First-principles data

[MACE-MPA-0 (machine-learned potential)] AsCaO6Sb (P312, No. 149) (remark: without LO-TO splitting): ω_max(Γ) = 668 cm⁻¹
[rVV10] C10H16N4O4 (P21/c, No. 14), 3 GPa (remark: without LO-TO splitting): ω_max(Γ) = 3144 cm⁻¹
[rVV10] C4H7BrINS2 (Cc) (remark: without LO-TO splitting): ω_max(Γ) = 3079 cm⁻¹
[PBEsol] ordered NbVSi2As1.5P0.5 (I4mm, No. 107) (remark: without LO-TO splitting): ω_max(Γ) = 524 cm⁻¹